DFT results

formula	space group	case	method	remark	result	experiment
MoN2Ta	P-3m1	(10-10)-oriented surface, 7.4 Å film	r2SCAN meta-GGA	doubtful: it includes the strain energy of another functional's geometry	surface energy γ 2.23 J m-2	-
B1 cadmium selenide	-	-	DFT (PBE)	-	a 5.743 Å; D_calc 6.712 g cm⁻³; average nearest-neighbour interatomic distance 2.871 Å; smallest interatomic separation 2.871 Å	CdSe (cadmoselite, wurtzite type, P63mc): density = 5.66 g/cm³ (X-ray density)
AsLaTe	Pnma	(010)-oriented surface, 4.1 Å film	PET-OMat-S+D3(BJ) (machine-learned potential)	-	surface energy γ 0.98 J m-2	-
Bi2Sb2SeTe5	-	neutral Te-on-Bi antisite in a sheet, 20-atom cell	r2SCAN+rVV10	doubtful	work function 4.66 eV	-